Q: What does SevenNet-l3i5 (machine-learned potential) give for Ca3Zn2As4(010) (space group No. 12) (8.2 Å film)?
A: The surface energy is 0.66 J/m2.

Q: What does SevenNet-l3i5 (machine-learned potential) give for GeSiC(010) (space group No. 8) (6.6 Å film)?
A: The surface energy is 0.83 J/m2.

Task: estimate the PET-MAD-S 1.6 (machine-learned potential) result for VTa2NbC4(11-20) (space group No. 166) (6.2 Å film).
Answer: surface energy 3.45 J/m2

Task: estimate the BEEF-vdW result for ScCuSe2(110) (space group No. 12) (11.1 Å film) (remark: doubtful: it includes the strain energy of another functional's geometry).
Answer: surface energy 0.54 J/m2